Computed values

SOGGA gives the (112̄0) In₄P₃As surface in #156 (10.5 Å thick) (remark: doubtful: it includes the strain energy of another functional's geometry) a surface energy σ of 0.57 J m⁻². optB88-vdW gives Pd at the Y position (Pd_Y) in YB₆ (yttrium hexaboride) in #221 (1-in-4 replacement) (remark: doubtful: it includes the strain energy of another functional's geometry) a substitutional energy of 3.82 eV. HSE06 predicts that Sn at the Al position (Sn_Al) in AlCuPt₂ in #123 (1-in-8 replacement) has a substitutional energy of 1.56 eV. HSE06 predicts that the (11-20) surface of GdPtP in P-6m2 (8.2 Å film) has a calculated band gap E_g of 0.00 eV. HISS predicts that Al₄Cu₂Co in #8 has an electronic DOS in a window of about ±0.2 eV centered on the Fermi energy of 0.228 states/eV per atom. PBEsol predicts that vanadium at the W position in MoW₄O₁₂ in #139 (1-in-8 replacement) has an electronic DOS in a window of about ±0.4 eV centered on the Fermi energy of 0.349 states/eV per atom, a spin polarization ratio near the Fermi energy of 0.34 % and a max. atomic spin moment m_s of 1.034 μB. HSE06 gives the (11-20) surface of K2Na2HgAs2 in R-3m (13.3 Å film) a calculated E_g (direct) of 1.024 eV. HSE06 gives Sb at the Ta position (Sb_Ta) in trirutile VTa₂O₆ (1-in-8 replacement) (remark: not the ground state; doubtful: the cell isn't fully relaxed) a calculated widest band gap in the vicinity of the Fermi level of 1.181 eV, a calculated energy of the lowest unoccupied state relative to the highest occupied state of 1.181 eV, a cell spin magnetic moment of 10 μB and a max. atomic spin moment m_s of 2.344 μB. HISS+SOC gives the (010) surface of CdSbO2Cl in P21/m (12.0 Å film) (remark: doubtful: it includes the strain energy of another functional's geometry) a surface energy σ of 0.47 J m⁻². r2SCAN+D3(BJ) predicts that S at the As position (S_As) in MgBaAsH in #156 (1-in-9 replacement) has a substitutional energy of -0.06 eV. r2SCAN predicts that a neutral Fe antisite on the S site (Fe_S) in FeNaS₂O₈ in #12 (supercell of 36 atoms) (remark: not the ground state) has a cell spin magnetic moment of 17 μB and a max. atomic spin moment m_s of 4.060 μB. r2SCAN predicts that S at the O position (S_O) (4-fold site) in perovskite TiYO₃ in #62 (1-in-24 replacement) has a cell spin magnetic moment of 8 μB and a max. atomic spin moment m_s of 0.724 μB. r2SCAN+rVV10 gives the (100) Al₃Mn surface in #136 (15.5 Å thick) a net magnetic moment μ of 0.43 μB per atom. PBEsol gives a neutral vacancy on the Cu sublattice (V_Cu) in BiCu₂KCl₆ in #2 (supercell of 30 atoms) (remark: doubtful: it relaxed to a cell whose proportions differ from the given one's by over 8%) a cell spin magnetic moment of 1 μB and a max. atomic spin moment m_s of 0.169 μB. PBEsol predicts that Sn at the Nb position (Sn_Nb) in FeNb₃Zr₂ in #166 (1-in-12 replacement) has a lattice constant a of 5.532 Å, a c-axis length of 12.28 Å, an average distance from the dopant site to its 12 nearest neighbors of 2.943 Å and a relative change in volume per atom of 0.532 %. SCAN+rVV10 gives the (112̄0) HfCaN₂ surface in #166 (11.4 Å thick) a VBM depth below vacuum of 3.26 eV. r2SCAN gives Zn at the Mg position (Zn_Mg) (next to 1 Ca and 11 Mg) in Mg₈Ca in #139 (1-in-24 replacement) an electronic DOS in a window of about ±0.4 eV centered on the Fermi energy of 0.444 states/eV per atom. r2SCAN+SOC gives Al₃Zn₆Au₂AgLa₁₂ in #5 (remark: doubtful: it includes the strain energy of another functional's geometry) a formation energy referenced to the C2/m phases of La₄AgZn₂Al and La₄AuZn₂Al of -1.242 meV/atom. HISS gives a neutral vacancy on the P sublattice (V_P) (site 1 of 2) in Na₂CaP₂O₇ (sodium calcium pyrophosphate) in #2 (supercell of 48 atoms) a calculated energy of the lowest unoccupied state relative to the highest occupied state of 3.425 eV, a cell spin magnetic moment of 5 μB and a max. atomic spin moment m_s of 1.496 μB. r2SCAN predicts that Bi substituting for Ni in La3NiAlS7 in P63 (1 in 4) (remark: not the ground state; doubtful: the run may have ended in a false, metastable or unconverged electronic or spin state) has a calculated widest band gap in the vicinity of the Fermi level of 1.142 eV and a calculated energy of the lowest unoccupied state relative to the highest occupied state of 0.000 eV. PBEsol gives the (101) Mn₄WNb₅ surface in #123 (9.0 Å thick) an electronic DOS in a window of about ±0.2 eV centered on the Fermi energy of 0.818 states/eV per atom, a spin polarization ratio near the Fermi energy of -5.34 % and a max. atomic spin moment m_s of 3.549 μB. PBEsol predicts that a thin (0001)-oriented layer of Au₂Pt₃ (approx. thickness: 12 Å, orientation: {111} (parent cubic basis)) has a calculated band gap E_g of 0.00 eV. r2SCAN gives the (101̄0) SnPd₆Te₂ surface in #189 (19.3 Å thick) (remark: doubtful: it includes the strain energy of another functional's geometry) a surface energy σ of 0.67 J m⁻². PBEsol predicts that Rh at the Y position (Rh_Y) in Y₂C₃N₆ in #2 (1-in-6 replacement) has a calculated widest band gap in the vicinity of the Fermi level of 0.909 eV and a calculated energy of the lowest unoccupied state relative to the highest occupied state of 0.909 eV. HSE06 gives Ga at the Ti position (Ga_Ti) in NiAs-type titanium monoselenide (1-in-18 replacement) a substitutional energy of 3.06 eV. PBEsol gives As at the N position (As_N) in theta-tantalum mononitride in #187 (1-in-18 replacement) an electronic DOS in a window of about ±0.4 eV centered on the Fermi energy of 0.065 states/eV per atom. LDA gives AgCa₂ in #62 an electronic DOS in a window of about ±0.4 eV centered on the Fermi energy of 0.820 states/eV per atom. HSE06 gives the (110) Ni₈PtCo₄ surface in #12 (9.6 Å thick) a vacuum work function of 4.07 eV. PBEsol predicts that the (010) LiKO surface in #64 (9.5 Å thick) has a surface energy σ of 0.90 J m⁻². HSE06 gives hexagonal LaBr3 in P63/m a calculated widest band gap in the vicinity of the Fermi level of 4.638 eV and a calculated energy of the lowest unoccupied state relative to the highest occupied state of 4.638 eV. Experimentally, it has a band gap of 5.3 eV. PBEsol gives the (001) Co₅FeMn₆ surface in #71 (11.9 Å thick) a surface energy σ of 2.80 J m⁻². r2SCAN predicts that the (11-20) surface of HgZn3STe3 in P3m1 (10.6 Å film) has an average nearest-neighbor distance of 2.519 Å, a slab thickness d between the centres of the outermost atoms of 9.743 Å and a minimum atomic pair distance r_min of 2.236 Å.